Within r²SCAN+rVV10, Ag2AlBS4 (I-4, #82) is found to have a volume of 18.4 A^3/atom. FeB-type MnB was studied in r²SCAN+DMFT at 600 K with a fixed double counting, paramagnetic, with an assumed rate for phonons, where its ρ (paramagnetic, DMFT, T = 600 K) equals 89 μΩ·cm.